Computed values

According to GFN1-xTB (tight binding), NiSi2 in I4/mmm (remark: doubtful: it relaxed to a cell whose proportions differ from the given one's by over 8%) has an energy relative to the fluorite phase of 160.7 meV per atom.